CdZnGeS4 in I-4 by HSE → calculated energy band gap 3.33 eV